Tungsten on the molybdenum site (W_{Mo}) in a sheet of Cu2MoSe4 (1 in every 4 substituted) was studied in PBEsol, where its conduction band minimum below the vacuum level equals 4.20 eV.